- 3C-SiC (F-43m), Cu on C's site, neutral, 3 unpaired electrons, 1e20 defects/cm³: r²SCAN + T-matrix and Boltzmann transport (remark: this method missed its lab check; leaves out scattering by the defect's spin or reorientation) mean inverse phonon lifetime at 2 THz from defect-induced force-constant changes alone 0.18 ns⁻¹, mean inverse phonon lifetime at 3 THz from defect-induced force-constant changes alone 1.1 ns⁻¹, mean inverse phonon lifetime at 4 THz from defect-induced force-constant changes alone 4.8 ns⁻¹, mean inverse phonon lifetime at 6 THz from defect-induced force-constant changes alone 200 ns⁻¹, mean inverse phonon lifetime at 8 THz from defect-induced force-constant changes alone 120 ns⁻¹, mean inverse phonon lifetime at 12 THz from defect-induced force-constant changes alone 100 ns⁻¹
- zinc-blende boron arsenide, Fe interstitial defect, q = +1, S = 3/2, without phonon–carrier scattering, n_def = 1×10²⁰ cm⁻³: PBEsol (partly with r²SCAN force constants) + T-matrix and Boltzmann transport (remark: the same calculation in r2SCAN missed its lab check on dopants that give free carriers; leaves out scattering by the defect's spin or reorientation; rough, as its electronic state depends on the k-points; sensitive to a small gap between the defect's levels) mean inverse phonon lifetime at 1.5 THz from defect-induced force-constant changes alone 0.15 ns⁻¹, mean inverse phonon lifetime at 2 THz from defect-induced force-constant changes alone 0.56 ns⁻¹, mean inverse phonon lifetime at 3 THz from defect-induced force-constant changes alone 5.0 ns⁻¹, mean inverse phonon lifetime at 4 THz from defect-induced force-constant changes alone 57 ns⁻¹, mean inverse phonon lifetime at 6 THz from defect-induced force-constant changes alone 66 ns⁻¹, mean inverse phonon lifetime at 8 THz from defect-induced force-constant changes alone 63 ns⁻¹
- indium gallium zinc oxide (R3m, no. 160), Sr substitutional on Ga, ordered host, 1×10²⁰ defects per cm³ in charge state -1, excluding free-carrier scattering: HSE06 (partly with r²SCAN force constants) + T-matrix and Boltzmann transport (remark: the same calculation in r2SCAN missed its lab check on dopants that give free carriers; the defect's scattering is probably a little low; the real, disordered material conducts heat much less well) mean inverse phonon lifetime at 0.5 THz from defect-induced force-constant changes alone 0.021 ns⁻¹, mean inverse phonon lifetime at 1 THz from defect-induced force-constant changes alone 0.37 ns⁻¹, mean inverse phonon lifetime at 1.5 THz from defect-induced force-constant changes alone 2.6 ns⁻¹, mean inverse phonon lifetime at 2 THz from defect-induced force-constant changes alone 47 ns⁻¹, mean inverse phonon lifetime at 3 THz from defect-induced force-constant changes alone 73 ns⁻¹, mean inverse phonon lifetime at 4 THz from defect-induced force-constant changes alone 76 ns⁻¹
- magnesium oxide, P interstitial defect, defect charge -1, concentration 1e20 cm⁻³, carrier-phonon scattering not included: PBEsol (partly with r²SCAN force constants) + T-matrix and Boltzmann transport (remark: the same calculation in r2SCAN missed its lab check on dopants that give free carriers; the defect's scattering is probably a little low) mean inverse phonon lifetime at 2 THz from defect-induced force-constant changes alone 14 ns⁻¹, mean inverse phonon lifetime at 3 THz from defect-induced force-constant changes alone 120 ns⁻¹, mean inverse phonon lifetime at 4 THz from defect-induced force-constant changes alone 440 ns⁻¹, mean inverse phonon lifetime at 6 THz from defect-induced force-constant changes alone 420 ns⁻¹, mean inverse phonon lifetime at 8 THz from defect-induced force-constant changes alone 230 ns⁻¹, mean inverse phonon lifetime at 12 THz from defect-induced force-constant changes alone 330 ns⁻¹
- bixbyite indium oxide, Ba substitutional on In, In site with S6 symmetry, charge state -1, free-carrier scattering neglected, defect concentration 1 × 10²⁰ cm⁻³: HSE06 (partly with r²SCAN force constants) + T-matrix and Boltzmann transport (remark: the same calculation in r2SCAN missed its lab check on dopants that give free carriers; the defect's scattering is probably a little low; rough, as an atom is too loosely held to be harmonic) mean inverse phonon lifetime at 0.5 THz from defect-induced force-constant changes alone 0.036 ns⁻¹, mean inverse phonon lifetime at 1 THz from defect-induced force-constant changes alone 77 ns⁻¹, mean inverse phonon lifetime at 1.5 THz from defect-induced force-constant changes alone 5.9 ns⁻¹, mean inverse phonon lifetime at 2 THz from defect-induced force-constant changes alone 15 ns⁻¹, mean inverse phonon lifetime at 3 THz from defect-induced force-constant changes alone 64 ns⁻¹, mean inverse phonon lifetime at 4 THz from defect-induced force-constant changes alone 59 ns⁻¹
- indium phosphide, W substitutional on In, neutral charge state, 1 unpaired electron, defect concentration 1 × 10²⁰ cm⁻³: r²SCAN + T-matrix and Boltzmann transport (remark: this method missed its lab check; leaves out scattering by the defect's spin or reorientation; sensitive to a small gap between the defect's levels) mean inverse phonon lifetime at 0.5 THz from defect-induced force-constant changes alone 0.034 ns⁻¹, mean inverse phonon lifetime at 1 THz from defect-induced force-constant changes alone 0.79 ns⁻¹, mean inverse phonon lifetime at 1.5 THz from defect-induced force-constant changes alone 16 ns⁻¹, mean inverse phonon lifetime at 2 THz from defect-induced force-constant changes alone 65 ns⁻¹, mean inverse phonon lifetime at 3 THz from defect-induced force-constant changes alone 53 ns⁻¹
- monoclinic gallium oxide, Mo substitutional on Ga, Ga tetrahedral site, +1 charge state, 2 unpaired electrons, phonon–carrier scattering omitted, 1e20 defects cm⁻³: HSE06 (partly with r²SCAN force constants) + T-matrix and Boltzmann transport (remark: the same calculation in r2SCAN missed its lab check on dopants that give free carriers; the defect's scattering is probably a little low; leaves out scattering by the defect's spin or reorientation) mean inverse phonon lifetime at 1.5 THz from defect-induced force-constant changes alone 26 ns⁻¹, mean inverse phonon lifetime at 2 THz from defect-induced force-constant changes alone 150 ns⁻¹, mean inverse phonon lifetime at 3 THz from defect-induced force-constant changes alone 81 ns⁻¹, mean inverse phonon lifetime at 4 THz from defect-induced force-constant changes alone 56 ns⁻¹, mean inverse phonon lifetime at 6 THz from defect-induced force-constant changes alone 45 ns⁻¹
- wurtzite GaN (P63mc), Cr on Ga's site, neutral, 3 unpaired electrons, 1e20 defects/cm³: r²SCAN + T-matrix and Boltzmann transport (remark: this method missed its lab check; leaves out scattering by the defect's spin or reorientation) mean inverse phonon lifetime at 1 THz from defect-induced force-constant changes alone 0.37 ns⁻¹, mean inverse phonon lifetime at 1.5 THz from defect-induced force-constant changes alone 2.3 ns⁻¹, mean inverse phonon lifetime at 2 THz from defect-induced force-constant changes alone 9.4 ns⁻¹, mean inverse phonon lifetime at 3 THz from defect-induced force-constant changes alone 67 ns⁻¹, mean inverse phonon lifetime at 4 THz from defect-induced force-constant changes alone 48 ns⁻¹, mean inverse phonon lifetime at 6 THz from defect-induced force-constant changes alone 19 ns⁻¹